First-principles data

optB88-vdW//r2SCAN+rVV10 predicts that the reaction RuO4 → RuO4 (which only trades O with the surface, and is left with no bond to it) on α-cristobalite SiO2(101) slab terminated with chlorine at 4.9 atoms/nm² (1.63 nm² supercell) (remark: not checked against measurements; a product has no bond to the surface, and might desorb; other bonds change too) has an E(adsorbed products) − E(separated reactants) of -0.39 eV.
r2SCAN+rVV10 predicts that trimethylaluminium adsorbed on a full inhibitor layer of butanethiol (bound by BuSH → C4H9S* + ½ H2; 6.1 per nm²), less one molecule per cell, on W (110), bare (1.48 nm² supercell) (remark: the reference layer relaxed to a lower form) has a shortest distance from the molecule's Al to an inhibitor's H of 2.41 Å, a vertical position of the precursor's Al atom relative to the topmost non-hydrogen atom of the unperturbed layer, positive above of 1.7 Å and a net Bader charge on the adsorbed molecule of 0.01 e.
transition-state theory on rev-vdW-DF2//r2SCAN+rVV10 gives the reaction [C4H9S]* + ZnEt2 → Et* + [C4H9S]ZnEt (ZnEt2 = diethylzinc) at a full inhibitor layer of butanethiol (bound by BuSH → C4H9S* + ½ H2; 5.6 per nm²) on bare TiN(100) slab (1.78 nm² periodic slab, gas held at 10 Pa) (remark: not checked against measurements; from a constrained structure, not a true saddle; in the adsorbed product the ligand only bridges to the surface; the products lie above the transition state; the reference layer relaxed to a lower form; the top may be a constrained point on the way into the layer; with estimated vibrations) a log10(k_rev/s⁻¹) at 250 °C of 11.2.
transition-state theory on rev-vdW-DF2//r2SCAN+rVV10 predicts that the reaction [C6H5FN]* + HfCl4 → Cl* + [C6H5FN]HfCl3 at a full inhibitor layer of FC6H4NH2 (bound by FC6H4NH2 → C6H5NF* + ½ H2; 5.4 per nm²), less one molecule per cell, on Cu (111), bare (1.48 nm² periodic slab, gas held at 10 Pa) (remark: not checked against measurements; a lower path may exist; from a constrained structure, not a true saddle; the separated products may be too high; the top may be a constrained point on the way into the layer; with estimated vibrations) has a log₁₀ of the net reaction rate per surface site (s⁻¹) at 150 °C, side reactions ignored of -14.6, a log₁₀ of the net reaction rate per surface site (s⁻¹) at 250 °C, side reactions ignored of -11.7 and a log₁₀ of the net reaction rate per surface site (s⁻¹) at 350 °C, side reactions ignored of -9.7.
transition-state theory on HSE06-D3(BJ)//r2SCAN+rVV10 gives HfCl4 adsorbed on a full inhibitor layer of pivalic acid (bound by tBuCOOH + OH* → C5H9O2* + H2O; 3.3 per nm²) on amorphous HfO2 with 6.7 OH/nm² (1.19 nm² periodic slab, gas held at 10 Pa) (remark: not checked against measurements; it binds more strongly between the inhibitors; one patch of a glass that a learned potential made; rates may be too high at low temperature; with estimated vibrations) a log10 of the equilibrium site occupancy (fraction of sites) by the intact molecule at 250 °C, neglecting reactions of -8.1.
optB88-vdW//r2SCAN+rVV10 predicts that the reaction Mo(cht)(CO)3 → Mo(cht)(CO)2* + CO* (Mo(cht)(CO)3 = tricarbonyl(cycloheptatriene)molybdenum) at a full inhibitor layer of acetic acid (bound by AcOH → C2H3O* + O* + ½ H2; 3.9 per nm²) on Mo (110), bare (1.54 nm² supercell) (remark: not checked against measurements; a structure isn't fully relaxed) has an E(adsorbed products) − E(separated reactants) of -0.64 eV.
rev-vdW-DF2//r2SCAN+rVV10 predicts that dimethylbis(methylcyclopentadienyl)hafnium adsorbed on amorphous RuO2 film on Ru(0001) bearing 3.8 OH/nm² (model of the native oxide on Ru) (1.57 nm² supercell) (remark: not checked against measurements; its electronic state is in doubt; one patch of a glass that a learned potential made) has a non-dissociative adsorption energy (negative if bound) of -1.08 eV.
r2SCAN+rVV10 predicts that the reaction Ru(CO)3(chd·H)* + H2 → RuH(CO)3(chd·H)* + H* (with that H on an atom that held the fragment) on amorphous TiO2 with 4.1 OH per nm², carrying the product of O-H* + Ru(chd)(CO)3 → O-Ru(CO)3(chd·H)* (1.46 nm² supercell) (remark: not checked against measurements; one patch of a glass that a learned potential made) has an E(adsorbed products) − E(separated reactants) of 0.12 eV.
transition-state theory on rev-vdW-DF2//r2SCAN+rVV10 predicts that H2 adsorbed on amorphous MoO3 with 4.1 OH per nm² (a model of molybdenum's native oxide), carrying the product of O-H* + Ru(dmpd)2 → O-Ru(dmpd)* + Hdmpd (1.46 nm² cell, gas at 10 Pa) (remark: not checked against measurements; one patch of a glass that a learned potential made; the precursor's own reaction is doubtful) has a log10 of the equilibrium site occupancy (fraction of sites) by the intact molecule at 250 °C, neglecting reactions of -7.9.
transition-state theory on rev-vdW-DF2//r2SCAN+rVV10 gives H2 adsorbed on Si(100)-(2×1), with one H on each dimer atom, carrying the product of Si-H* + Mo(NMe2)4 → Si-Mo(NMe2)3* + HNMe2 (1.18 nm² periodic slab, gas held at 10 Pa) (remark: not checked against measurements; the precursor's own reaction is doubtful) a log10 of the equilibrium site occupancy (fraction of sites) by the intact molecule at 250 °C, neglecting reactions of -9.2.
transition-state theory on rev-vdW-DF2//r2SCAN+rVV10 gives the reaction HfCl4 → HfCl3* + Cl* at a full inhibitor layer of aniline (bound by aniline → C6H6N* + ½ H2; 4.0 per nm²) on Ru(0001), with a quarter layer of O in hcp hollows (2×2) (1.76 nm² cell, gas at 10 Pa) (remark: not checked against measurements; an inhibitor lifts off the surface, over an unknown barrier; from a constrained structure, not a true saddle; includes a rearrangement of the surface; the inhibitors move aside, over an unknown barrier; the top may be a constrained point on the way into the layer; with estimated vibrations) an Arrhenius activation energy at 250 °C, relative to the adsorbed state of 0.98 eV, a lg(k/s⁻¹) for the reaction starting from the adsorbed state, 250 °C of 3.3 and a log₁₀ of the forward reaction rate per surface site (s⁻¹) at 250 °C, back reaction ignored of -7.1.
transition-state theory on HSE06-D3(BJ)//r2SCAN+rVV10 (no better than guessing on published processes) gives the initial uptake of RuO4 with no inhibitor on Si0.5Ge0.5(100), with OH on each dimer's Si and H on its Ge, on alternate sides of the row versus amorphous SiO2 with 4.1 OH per nm² (precursor pressure of 10 Pa) (remark: r2SCAN+rVV10 missed its lab check on sticking probabilities; first steps on ideal surfaces, not a film's selectivity; one patch of a glass that a learned potential made; the limits are for a further step that takes 1 s or no time; the slab has a lower form; this approach missed its lab check on selectivity) a lower limit of log10 of the uptake rate on hydroxylated SiGe over that on SiO2 (150 °C) of 13.3, a lower limit of log10 of the uptake rate on hydroxylated SiGe over that on SiO2 (250 °C) of 11.6, a lower limit of log10 of the uptake rate on hydroxylated SiGe over that on SiO2 (350 °C) of 10.3, a upper limit of log10 of the uptake rate on hydroxylated SiGe over that on SiO2 (150 °C) of 25.0, a upper limit of log10 of the uptake rate on hydroxylated SiGe over that on SiO2 (250 °C) of 23.3 and a upper limit of log10 of the uptake rate on hydroxylated SiGe over that on SiO2 (350 °C) of 22.0.